Computed values

Within optB86b-vdW, a bilayer of H-WSTe (S-W-Te from the bottom) sliding from AbA BaB to AbA CbC stacking (stacking listed bottom to top, anions in uppercase) (remark: not checked against measurements; rough, as the gap is nearly or fully closed) is found to have a change in the potential step ΔV = V(vacuum above) − V(vacuum below) of -65.5 mV and a switchable 2D polarisation (half the magnitude of the change in vertical dipole per unit area) of 0.290 pC/m.